Calculated properties

Calculations on an N atom (in C6H6N; bonded to H and C, and to 2 Co of the surface) of the adsorbed product of the step aniline → NHPh* + H* (aniline dissociates at a bond to H) on pristine Co(0001) (adsorbed at a surface density of 1.19 × 10¹⁴ per cm²) with RPBE ΔSCF on r²SCAN+rVV10 geometries (remark: not checked against measurements; the product may have lower forms) yield a core-level N 1s binding-energy shift (relative to N bonded to 2 H and C in gaseous aniline, after adding the adsorbate-free surface's work function) of -2.25 eV.

Calculations on an N atom (in C9H24HfN3; bonded to 2 C and Hf; one of 3 alike) of the adsorbed product of the step O-H* + Hf(NEtMe)4 → O-Hf(NEtMe)3* + HNEtMe on α-cristobalite SiO2(101) surface with 4.9 single silanol groups per nm² (adsorbed at a surface density of 0.61 × 10¹⁴ per cm²) with PBEsol ΔSCF on r²SCAN+rVV10 geometries (remark: not checked against measurements; the product may have lower forms) yield a XPS chemical shift of N 1s referenced to N bonded to 2 C and one Hf in TEMAHf vapor of 0.17 eV.

With r²SCAN ΔSCF on r²SCAN+rVV10 geometries, we obtain for an N atom (in C6H18N3Ti; bonded to 2 C and Ti, and to Mo of the surface; one of 2 alike) of the adsorbed product of the step Ti(NMe2)4 → Ti(NMe2)3* + NMe2* on pristine Mo(110) (adsorbed at a surface density of 0.89 × 10¹⁴ per cm²) (remark: not checked against measurements; the product may have lower forms) a N 1s binding energy shift with respect to N bound to 2 C and one Ti in gas-phase TDMAT (work function of the adsorbate-free surface added) of 0.35 eV, an initial-state part of the N 1s shift (relative to N bonded to 2 C and Ti in gaseous Ti(NMe2)4, after adding the adsorbate-free surface's work function) of 2.42 eV and a final-state (screening) part of the N 1s shift (relative to N bonded to 2 C and Ti in gaseous Ti(NMe2)4, after adding the adsorbate-free surface's work function) of -2.07 eV.

Calculations on a H interstitial defect adjacent to a substitutional N impurity at the O site in wurtzite zinc oxide (charge 0, atom: N with 1 H at 1.03 Å and 4 Zn at 2.02 to 2.03 Å, part of the defect) with PBEsol ΔSCF on r²SCAN geometries (remark: such values missed their lab check) yield a N 1s core-level binding energy shift relative to substitutional N on the O site in charge state -1 of 1.83 eV.

Calculations on an N atom (in C8H25HfN4; bonded to H, 2 C and Hf; donating an H bond to O) of reacted Hf(NMe2)4 (turned into C8H25HfN4 (with H from the slab, on Hf and O)) on hydroxylated m-HfO2(001) at a bridging OH coverage of 7.6 nm⁻² (adsorbed at a surface density of 0.95 × 10¹⁴ per cm²) with r²SCAN ΔSCF on r²SCAN+rVV10 geometries (remark: not checked against measurements; other products may be lower) yield a core-level shift (CLS) of N 1s referenced to the N atom with 2 C and one Hf as nearest neighbors in an isolated Hf(NMe2)4 molecule of 1.74 eV, a N 1s core-level shift in the initial-state approximation, referenced to N bonded to 2 C and Hf in gas-phase Hf[N(CH3)2]4 of 2.28 eV and a core-hole screening contribution to the N 1s core-level shift with respect to N bound to 2 C and Hf in gas-phase TDMAH of -0.54 eV.

Calculations on an N atom (bonded to 1 Al at 1.90 Å and 3 Ga at 1.92 to 1.99 Å; 2.3 Å from the defect's centre; 6.2 Å into the Al0.25Ga0.75N from the interface at the Ga face (0001) of GaN) at interstitial H (charge -1; 4.8 Å into the Al0.25Ga0.75N from the interface at the Ga face (0001) of GaN) in a stack of pseudomorphic Al0.25Ga0.75N/GaN(0001) with r²SCAN ΔSCF on HSE06 geometries (remark: atoms' shifts narrowly missed their lab check; one small model of the interface; the alloy is an ordered stand-in) yield a defect-induced shift in the N 1s binding energy of the same atom of -0.56 eV.

Calculations on an N atom (bonded to 2 C and Si; one of 2 alike) of intact adsorbed SiMe2(NMe2)2 on Ru(0001), with a quarter layer of O in hcp hollows (2×2) (coverage 0.99 per nm²) with RPBE ΔSCF on r²SCAN+rVV10 geometries (remark: not checked against measurements) yield an E_B(N 1s) + Φ(adsorbate-free surface) − E_B(N 1s, N bonded to 2 C and Si in SiMe2(NMe2)2 gas) of -0.13 eV.

With PBEsol ΔSCF on HSE06 geometries, we obtain for an N atom (bonded to 1 H at 1.01 Å, 1 Al at 1.89 Å and 2 Ga at 1.93 to 1.95 Å; 1.0 Å into the Al0.25Ga0.75N from the interface at the N face (000-1) of Al0.25Ga0.75N) in a stack of Si3N4/Al0.25Ga0.75N stack with interfaces on the polar Al0.25Ga0.75N faces (remark: atoms' shifts narrowly missed their lab check; one small model of the interface) a ΔE_B(N 1s) referenced to the average line position inside the Al0.25Ga0.75N of 0.75 eV, a N 1s core-level shift in the initial-state approximation, referenced to the mean line inside the Al0.25Ga0.75N of 0.28 eV and a N 1s binding-energy shift due to final-state effects (reference: average line inside the Al0.25Ga0.75N) of 0.47 eV.